Computed values

Cu3Bi (P63/mmc) (on the lattice of Cu3Sn) was studied in GGA-PBEsol, where its calculated bandgap energy equals 0.00 eV. 3R-LaCuO2 (biaxially strained by -0.8% in the (10-10) plane) was studied in PBEsol+D3(BJ)-ATM, where its calculated bandgap energy equals 2.28 eV. ordered ZnSe0.375Te0.625 (P3m1, No. 156) was studied in revPBE0, where its calculated bandgap energy equals 2.26 eV. Within HSE06 hybrid DFT, B5N2P2Sb (R3m, No. 160) is found to have a calculated bandgap energy of 0.00 eV. Within AM05, YSc3In2N6 (Amm2, No. 38) (biaxially strained by -3.6% in the (001) plane) is found to have a calculated bandgap energy of 0.70 eV. SeO2 (Pmc21, No. 26) (biaxially strained by +1% in the (010) plane) was studied in HSE06+D3, where its calculated bandgap energy equals 5.08 eV. Sn3Ge6Si5 (R3m, No. 160) was studied in HSE06 hybrid DFT, where its calculated bandgap energy equals 0.27 eV. Nb4Se3S5 (P3m1) was studied in HSE06+D3(BJ), where its calculated bandgap energy equals 0.00 eV.